{"compound": "C18H11BrN3O4Re", "space_group": "P-1, No. 2", "method": "r2SCAN+rVV10", "magnitude of the Br quadrupole coupling constant [MHz]": 181, "highest pure quadrupole resonance frequency of bromine [MHz]": 91.5}
{"compound": "strontium manganese gold phosphide SrMnAuP", "space_group": "P4/nmm, No. 129", "method": "r2SCAN", "ρ × λ (worst axis) [×10⁻¹⁶ Ω m²]": 123}
{"compound": "Ba3Mg3Sn8 intermetallic", "space_group": "Immm, No. 71", "method": "r2SCAN", "reflectivity at 450 nm [%]": 51, "reflectivity at 550 nm [%]": 49, "reflectivity at 633 nm [%]": 46, "reflectivity at 650 nm [%]": 45}
{"compound": "Ge2SiSe4", "space_group": "P21/c, No. 14", "method": "r2SCAN+rVV10", "shear modulus G [GPa]": 11.9, "tensile modulus [GPa]": 29.6, "Poisson ratio": 0.24, "ρ [g/cc]": 4.50, "bulk modulus B [GPa]": 18.8, "elastic anisotropy index Aᵁ": 0.97}